Computed values

CsAgBr2 [I-4m2]
functional: hybrid DFT (HSE06)
calculated direct band gap: 3.71 eV

MgZrN2 [R-3m, No. 166]
functional: hybrid DFT (HSE06)
calculated direct band gap: 3.18 eV

NiMn(TeO3)2 [P2_1/c, No. 14]
functional: r²SCAN+U
calculated direct band gap: 2.49 eV

LuCrSe3 [Pnma, No. 62]
functional: r²SCAN+rVV10
calculated direct band gap: 0.30 eV